First-principles data

perovskite SrTiO3:Hf (1 Hf_Ti per 4 f.u.), (001) epilayer with 0% biaxial strain, sp. gr. P1 | GGA-PBEsol (remark: not checked against measurements; for one orientation of the dopants) | deformation energy vs. the unstressed lattice: 1.6 meV per formula unit | average in-plane stress σ_avg (> 0 for tension): 0.9 GPa
amorphous In-Zn oxide (In:Zn = 5:1), O atom (bonded to 2 In and 2 Zn; to 3 In and 1 Zn without the defect; 2.93 Å from the defect) at an O vacancy holding two H (charge 0; as two H on metals; the missing O was bonded to 4 In and 1 Zn; nearest metals Zn at 1.7 Å, In at 2.4 Å, In at 2.6 Å, In at 2.7 Å and In at 2.7 Å) | r²SCAN (remark: not checked against measurements; a learned potential made the glass; with the core hole its sign may differ) | initial-state ΔBE(O 1s) vs. the O mean in the defect-free film: 0.06 eV | initial-state contribution to the O 1s binding energy shift, referenced to the same atom with no defect present: 0.12 eV
HBr attack on a GaCl2(H2O)-AsH2 cluster representing GaAs with Ga–As bond rupture in aqueous medium, extra explicit H2O: 3, etchant: 1 mol/L, preassociated, pathway: metal binds incoming ligand first | ωB97M-V/SMD//B3LYP-D4 (remark: this method missed its lab check; includes the metal's uptake of water; the metal may hold too few waters) | reactant complex (RC) electronic energy relative to infinitely separated reactants: -45.3 kJ/mol | electronic energy of the first transition state relative to the separated reactants (H transfer): 2.0 kJ/mol | electronic energy of the first intermediate relative to the separated reactants (with the bond whole and no new group other than water on the metal): -35.6 kJ/mol | electronic energy of the second transition state (formation of the Ga–Br bond) with respect to the isolated reactants: -16.2 kJ/mol | electronic energy of IM2 (uncleaved, with a new non-water group attached to the metal) relative to the sum of the isolated reactant energies: -39.0 kJ/mol | electronic energy ΔE of the third TS (rupture of the Ga–As bond) measured from the isolated reactants: -41.2 kJ/mol
H + BBr3 → HBr + BBr2 (abstraction, gas phase) | r²SCAN-D4//ωB97X-D3(BJ) (remark: the same calculation in ωB97M-V missed its lab check on activation energies) | ΔH‡(298 K) relative to separated reactants on the doublet surface: 39.2 kJ/mol
Co2(CO)8 adsorbed on bare CoSi2(111), ending in a Si-Co-Si trilayer, coverage 0.91 per nm², reacted: split into 2 × CoC4O4 (on Co and Si), 1 Co-Co bond opened | r²SCAN+rVV10 (remark: not checked against measurements; other products may be lower) | reactive adsorption energy relative to the gas-phase molecule (negative = exothermic): -3.24 eV
gaseous YCl2⁻, anion of: yttrium dichloride | ωB97M-V//ωB97X-D3(BJ) | 2S+1 (ground state): 1
CoSi in P213, (201) surface, outer planes as cut: Si/Si/Co/Co at depths of 0.0/0.3/0.4/0.6 Å | RPBE//rev-vdW-DF2 (remark: not checked against measurements) | vacuum work function: 4.51 eV; vs measured: CoSi (P213): work function 4.87 eV (polycrystal)
thermal ALD of IrSi on Si-terminated IrSi(011) (axes b < a < c) from Ir(CH2CHCH2)3, then Si2H6, doses: 10 Pa for 2 s then 100 Pa for 10 s, with 5 s purges | a mean-field microkinetic model on r²SCAN+rVV10//rev-vdW-DF2 (worse than guessing on published processes) (remark: this model missed its lab check; growth from the precursor alone may be false; the model has no sink for the precursor's carbon, so any that stays limits growth; no growth of IrSi, with solid SiC favoured; that may be false, as this functional puts deposition too far uphill; not yet steady) | net Ir loading per cycle at T = 100 °C: 0.00 atoms/nm² | net Si loading per cycle at T = 100 °C: 0.00 atoms/nm²
β-Ga2O3 in C2/m, N on O's site next to a vacancy of O, charge +2, spin 1/2, on the O site with 4 Ga at a mean 2.01 Å and the O site with 3 Ga at a mean 1.87 Å, about C1 symmetry, nucleus: Ga with 3 O at 1.84 to 1.87 Å and 1 N at 1.89 Å, 1.89 Å from the atom with the most spin | r²SCAN on HSE06 geometries (remark: the isotropic part lacks core polarization; in a test radical the isotropic part was over 25% off the all-electron value) | isotropic hyperfine parameter a(⁶⁹Ga): -129 MHz | anisotropic part (A∥ − a_iso)/2 of the ⁶⁹Ga hyperfine interaction: 3.17 MHz
clean Si0.25Ge0.75(001)-2×1, gain peak (mostly the Si-H stretch of SiH3 bonded to Si) in the infrared difference spectrum (after less before, reacting groups only, field normal to the surface, 20 cm-1 line width) of the step Si2H6(g) → Si2H5* + H* (at the two atoms of one dimer (bare Si and bare Si)), lateral cell size 2.5 nm² | r²SCAN+rVV10 (remark: not checked against measurements; this method's intensities are noisy on Si and Ge, and weak ones by twofold or more; the product may have lower forms) | IR intensity increase ΔI per cell, as one line of the same peak height: 57 km/mol
substitutional F at the Ti site 5.1 Å below the Si/Ti-terminated TiSi(210) surface, axes b < c < a, F relaxes off the site | RPBE on rescaled rev-vdW-DF2 geometries (remark: the same calculation in rev-vdW-DF2 missed its lab check on pure metals) | F_Ti defect formation energy with chemical potentials fixed by gas-phase HF minus ½ H2 for F and the elemental solid for Ti: 4.25 eV
gas-phase dissociation GeHEt2⁺ → GeEt2 + H⁺ | ωB97M-V//ωB97X-D3(BJ) (remark: not checked against measurements) | dissociation energy D_0: 9.20 eV